First-principles data

compound, symmetry, case, theory, remark, result
IrBaP (001) surface, Cmce, 15.4 Å thick, DFT-HSE06, doubtful: it includes the strain energy of another functional's geometry, E_surf 1.5 J/m²
Cu2Co5 (100) surface, Immm, 3.7 Å thick, AM05, doubtful: it includes the strain energy of another functional's geometry, E_surf 2.9 J/m²
MoNbTa3S10, Cm, -, HISS, "doubtful: the average over energy may be far from the value at the Fermi level itself, and can even change the other way", density of states within about 0.4 eV of the Fermi energy 0.439 states/eV per atom
RuOsTiSi, F-43m, -, DFT-r2SCAN, doubtful: the gap is so narrow that the bands may be crossed or inverted, calculated energy band gap 0.1 eV